At the r2SCAN+D3(BJ) level, Br$_{5}$ClO$_{6}$Os$_{3}$ (Fmm2) shows a computed band-gap energy of 0.00 eV.

According to MS1, ZnTiN2 (I-42d) has a computed band-gap energy of 1.95 eV.